DFT results

PbAt2 in P63mc, nanosheet, 4 layers by SCAN -> m_e* 0.18 m_0
ZrSnO3 in R-3, nanosheet, 1 layer by DFT-LDA (remark: doubtful) -> m_e* 1.58 m_0
Zr2Lu2O7 in C2/m by DFT (PBEsol) -> m_e* 0.49 m_0
Pb4O2SBr2 in C2/m, nanosheet, 1 layer by vdW-DF-cx -> m_e* 0.33 m_0
Al3PAs2 in C2 by optPBE-vdW -> m_e* 0.31 m_0
Li4SnSiS6 in P1 by r2SCAN meta-GGA -> m_e* 0.64 m_0
VPO5 in P4/nmm, sheet, 2 layers by HISS -> m_e* 2.11 m_0
Sn2SrTe3 in Pmc21 by BEEF-vdW -> m_e* 0.17 m_0
ScSeCl in Pmmn by DFT-LDA (remark: doubtful) -> m_e* 0.78 m_0
KCsAs2F8 in C2 by PBEsol+D3(BJ) -> m_e* 1.76 m_0
TaLi2O3 in C2/m by LAK -> m_e* 1.80 m_0
Rh2As2TeSe in P21 by AM05 -> m_e* 0.39 m_0